Computed values

According to MACE-MPA-0 (machine-learned potential), Ag₂SnSe₃ (space group Imm2, no. 44) has a lowest optical phonon frequency at Γ (imaginary shown as negative) of 28.35 cm^-1. At the PET-OMat-S (machine-learned potential) level, WTaRuNi (space group Pmmm, no. 47) shows a lowest optical phonon frequency at Γ (imaginary shown as negative) of 88.49 cm^-1. At the DFT (r2SCAN) level, PtS (space group P4₂/m, no. 84) (-1.5% uniaxial strain along [110]) shows a lowest optical phonon frequency at Γ (imaginary shown as negative) of 79.41 cm^-1. According to hybrid DFT (HSE06), Sc2ZrIn (space group P4/mmm) (+1% biaxial strain in the (001) plane) has a lowest optical phonon frequency at Γ (imaginary shown as negative) of 112.6 cm^-1. At the HSE12s level, Pd3Hg (space group I4/mmm) shows a lowest optical phonon frequency at Γ (imaginary shown as negative) of 115.1 cm^-1. According to PET-OMat-S (machine-learned potential), Nb₃Mo₅ (space group Amm2, no. 38) has a lowest optical phonon frequency at Γ (imaginary shown as negative) of 136.9 cm^-1. According to hybrid DFT (HSE06), Co₂Cd₂Ge (space group P3̄m1, no. 164) has a lowest optical phonon frequency at Γ (imaginary shown as negative) of -171.2 cm^-1. According to DFT (r2SCAN), Ni₇Ge (space group Fm3̄m, no. 225) (+3.6% biaxial strain in the (001) plane) has a lowest optical phonon frequency at Γ (imaginary shown as negative) of 93.09 cm^-1.